Computed values

Crystal	Space group	Functional	Result
tetragonal potassium gold carbide (KAuC₂)	P4/mmm	hybrid DFT (HSE06)	theoretical band-gap energy 2.70 eV
orthorhombic silver tin telluride (AgSn₂Te₃)	Immm	DFT-PBEsol	lowest zone-center optical phonon frequency (negative if imaginary) 38.85 cm-1